crystal, case, method, remark, lower bound on the transition state's imaginary frequency [cm-1]
α-cristobalite SiO2(101) at a hydroxyl coverage of 4.9 nm⁻² (one OH per silanol Si), "reaction O-GeH3* + H2O → O-GeH2(OH)* + H2 (co-reactant's ligand exchange; following O-H* + Ge2H6 → O-GeH3* + GeH4; the grafted Ge is bonded to one O of the surface; GeH3 = germyl), 1.63 nm² cell", r2SCAN+rVV10, -, 975
"β-Si3N4(0001) (NH2: 6.0/nm², NH: 6.0/nm²)", "reaction N-H* + TiCp(NMe2)3 → N-Ti(C5H5)(NMe2)2* + HNMe2 (first ligand exchange), 1.50 nm² cell", r2SCAN+rVV10, so low a frequency is only rough, 164
bare Si(100) in the buckled-dimer p(2×2) phase, "reaction SiH2Cl2 → SiH2Cl* + Cl* (dissociative adsorption), 1.18 nm² cell", r2SCAN+rVV10, so low a frequency is only rough, 49
pristine InP(110), "reaction In(CH3)3(g) → In(CH3)2* + CH3* (dissociative adsorption; In(CH3)2 goes to the P atom and CH3 to the In atom) at two top atoms that face each other across a trough (bare In and bare P), 1.47 nm² cell", r2SCAN+rVV10, the saddle covers only a later part of the step; the saddle may be that of another motion; so low a frequency is only rough, 73
"hydroxylated wurtzite ZnO(0001), with 5.6 bridging OH per nm²", "etch step *Zn + *OH + HF(g) + H2O(g) → *Zn-F + H2O(g) + H2O(g) (HF turning OH into H2O, with H2O as the proton's relay), 1.08 nm² cell", r2SCAN+rVV10, other bonds change too; the polar slab has an unscreened field; the saddle covers only a later part of the step; so low a frequency is only rough, 111
clean (110) surface of GaP, "reaction Mg (adatom) + Ga (top layer) → Mg (top layer) + Ga (adatom) (an adatom's exchange into the top layer), 1.25 nm² cell", r2SCAN+rVV10, -, 52
"Si0.5Ge0.5(100)-(2×1), with one F on each dimer atom", "etch step F2(g) → F (on a further Ge and a further Si) + F (on the site's neighbour Si), with the surface's Ge-Si parted (the first reaction of F2 near the Ge-Si back bond of (*Ge)(*Si)(*SiF)GeF), at a site with one Ge that starts bonded to F at 1.75, Si at 2.40, Si at 2.47 and Ge at 2.44 Å, 1.22 nm² cell", r2SCAN+rVV10, one random arrangement of the alloy; the saddle may be that of another motion; so low a frequency is only rough, 65